When B on Si's site next to interstitial H in beta-Si3N4 [P63/m] (net spin 0 μB at charge 0 and 1 μB at charge -1, in a metastable form at charge 0) is calculated with HISS (remark: a lower electronic state was found; one charge is never the lowest (negative U); such values missed their lab check), the structural relaxation energy of the q = 0 state from the atomic positions of the q = -1 state is 5.26 eV. We ran B3LYP-D4/C-PCM on the second transition state in the aqueous cleavage of the Mo-O bond of MoO2(OH)-OMoO2OH (a cluster model of MoO3) by HCl (3 further explicit waters, etchant at 1 mol/L, its parts already together, a path on which the metal first binds the new group; at this point: H transfer) and found that its Mo–O distance to the leaving group is 2.007 Å and its imaginary frequency magnitude is 634 cm-1. We ran rev-vdW-DF2 on NH2 adsorbed on the Ni (111) facet (remark: this method missed its lab check) and found that its formation energy with NH3(g) and H2(g) as reference states is -0.42 eV. We ran r²SCAN on Cu migration by the interstitial mechanism in rhombohedral LaAlO3 [R-3c] (path: the lowest for long-range travel, charge +2) (remark: not checked against measurements) and found that its migration energy ΔE_m is 2.15 eV. We ran RPBE on C-doped Σ7 (0001) twist grain boundary in hcp Ru (A = 1.33 nm² per solute) (remark: the same calculation in r2SCAN missed its lab check) and found that its E_seg,min (from a bulk Ru interstitial site, negative if bound) is -1.21 eV. When a single N-for-Co substitution 0.9 Å under the mixed Co–Si termination of CoSi(100) (N moves off-site on relaxation) is calculated with RPBE on rescaled rev-vdW-DF2 geometries (remark: the same calculation in rev-vdW-DF2 missed its lab check on pure metals; metastable, as the impurity lies over 1 eV lower away from the site), the E_segr from a like site at 4.3 Å depth to this site (negative if exothermic) is -0.99 eV. We ran HSE06 on r²SCAN+rVV10 geometries on Gd substituting for Hf paired with an O vacancy at the 180° domain wall on (010) in polar orthorhombic (Pca2₁) HfO2 (tetragonal mode flipped at the wall with zero polar-layer shift (local Pbca stacking), total defect charge +1, sites (0, 0, 0) and (0.25, -0.25, -0.25) of the nonpolar prototype cell, 3-fold O site, areal pair density 1/(53 Å²)) (remark: not checked against measurements; the defect partly reverses its neighbours; the defect changes its form as the wall passes; a layer can be half reversed, so the wall's places are only nominal; the defect's form is only metastable; uncorrected for its images' field, which can attract the wall) and found that its E_bind (defect–wall, positive when attractive) is -0.062 eV. We ran r²SCAN on a Cd substitutional on Hf (Cd_Hf) in monoclinic HfO2 (total magnetic moment 0 μB for q = 0 and 1 μB for q = -1) (remark: one charge is never the lowest (negative U)) and found that its mass-weighted displacement ΔQ between charge states 0 and -1 is 4.87 amu^½ Å and its largest single-atom relaxation between charge states 0 and -1 is 0.74 Å. We ran r²SCAN ΔSCF on r²SCAN+rVV10 geometries on an I atom (bonded to 2 Zr of the surface) of reacted SiH2I2 (split into SiH2 (on O and Zr), I (on Zr) and I (with no bond to the surface)) on surface-hydroxylated m-ZrO2(-111) (4.5 OH_br/nm²) (adsorbed at an areal density of 0.75/nm²) (remark: its lab check passed, but had no case like this; other products may be lower) and found that its I 3d5/2 binding energy (referenced to the vacuum level of the adsorbate-free surface, calibrated to one measured line) is 623.47 eV. We ran GGA-PBEsol on the band of the symmetric N-H stretch of NH2 bonded to two Mo (one mode per cell) at the reacting site after the step NH3 → NH2* + H* (NH3 dissociates at a bond to H) on bare Mo(110) (1.1 nm² cell) (remark: such values missed their lab check in r2SCAN+rVV10; the product may have lower forms) and found that its harmonic wavenumber is 3327 cm-1. When the gas-phase silylation NiCp2 + SiH4 → Ni(SiH3)Cp + CpH is calculated with transition-state theory with Eckart tunneling on PW6B95-D3(BJ)//ωB97X-D3(BJ) (remark: not checked against measurements), the log10 of the high-pressure-limit rate constant (cm³ molecule⁻¹ s⁻¹) at 100 °C is -35.4, the log10 of the high-pressure-limit rate constant (cm³ molecule⁻¹ s⁻¹) at 200 °C is -30.5, the log10 of the high-pressure-limit rate constant (cm³ molecule⁻¹ s⁻¹) at 300 °C is -27.3 and the log10 of the high-pressure-limit rate constant (cm³ molecule⁻¹ s⁻¹) at 400 °C is -25.0. When a W interstitial defect (W_i) in alpha-SnO is calculated with r²SCAN+rVV10, the nearest-neighbor W-O distance (charge state +1) is 1.96 Å and the nearest-neighbor W-O distance (charge state 0) is 1.98 Å.